DFT results

## antipolar orthorhombic ZrO₂ (space group Pbca) in which yttrium substitutes for 3.12% of the cations and fluorine for 1.56% of the anions, zero stress, one Zr₃₁YO₆₃F special quasirandom structure (SQS)
r²SCAN+rVV10 results
effective coordination number of yttrium: 7.0
mean Y bond length: 2.251 Å
effective coordination number of zirconium: 6.8
mean Zr bond length: 2.150 Å
effective coordination number of oxygen: 3.4
mean O bond length: 2.149 Å

## Y-doped antipolar orthorhombic Pbca ZrO₂ with 12.5% Y on the cation sites and 3.12% charge-compensating O vacancies on the O sites, zero stress, one Zr₂₈Y₄O₆₂ special quasirandom structure (SQS)
r²SCAN+rVV10 results
effective coordination number of yttrium: 6.7
mean Y bond length: 2.288 Å
effective coordination number of zirconium: 6.6
mean Zr bond length: 2.142 Å
effective coordination number of oxygen: 3.4
mean O bond length: 2.153 Å